Calculated properties

elemental bismuth [Im-3m, no. 229] by PET-OMat-S (machine-learned potential) => structural energy difference relative to the R-3m form 229.5 meV/atom